Simulation summary

| Crystal | Symmetry | System | Method | Result |
|---|---|---|---|---|
| AuCuTlRbI4 | C2 | +0.5% uniaxial strain parallel to [100] | HSE12s | minimum optical phonon frequency ω_min at the Γ point (imaginary modes negative) 19.50 cm⁻¹ |
| HfNi2Ge2 | I4/mmm | - | r2SCAN meta-GGA | theoretical density 10.14 g/cc; mean distance to the closest neighbouring atom 2.430 Å; cell parameter a 3.813 Å; unit-cell parameter c 9.933 Å; average distance from the Hf site to its 16 nearest neighbors 3.040 Å |